Simulation summary

- MnNaGe (P6_3/mmc, hexagonal): r2SCAN E_form -0.07 eV/atom
- RbSbO3 (R-3): r²SCAN+rVV10 theoretical bandgap 3.48 eV
- AuCuGd2Ge2 (Pmn2_1, orthorhombic): r2SCAN density 9.70 g/cm3, signed distance to the hull of all other phases (positive above) 6 meV atom⁻¹, atomisation energy per atom 4.65 eV/atom, density of states at the Fermi level 0.20 per eV per atom
- Li2MnOS (P4/mmm): r2SCAN site magnetic moment (max.) 3.89 μ_B, magnetization 0.00 T, energy of the lowest non-ferromagnetic order relative to the ferromagnetic state -126 meV per magnetic atom
- trirutile MgBi2O6: r²SCAN+rVV10 theoretical bandgap 0.14 eV [measured: band gap 1.8 eV (approximate, n-type conducting)]
- V2GaO4 (I4_1/amd, tetragonal): r²SCAN+U average volume per atom 10.5 Å^3/atom
- Ru4VLaGe3 (I4mm, tetragonal): r2SCAN average volume per atom 16.3 Å^3/atom
- CaIr4Zn2Ge2 (I4mm): r2SCAN density 12.57 g/cm3, signed distance to the hull of all other phases (positive above) 114 meV atom⁻¹, atomisation energy per atom 4.99 eV/atom, density of states at the Fermi level 0.45 per eV per atom
- WTl2Cl6 (I4/mmm, tetragonal): r²SCAN+rVV10 density 5.73 g/cm3, atomisation energy per atom 3.54 eV/atom
- FeNiLa2O6 (P2_1/c, monoclinic): r²SCAN+U density 6.85 g/cm3, signed distance to the hull of all other phases (positive above) 9 meV atom⁻¹, density of states at the Fermi level 0.12 per eV per atom
- GaTaO3 (R-3): r2SCAN net magnetic moment μ 0.00 μ_B/atom
- Al19Mn18Si17 (P4mm, tetragonal): r2SCAN net magnetic moment μ 0.00 μ_B/atom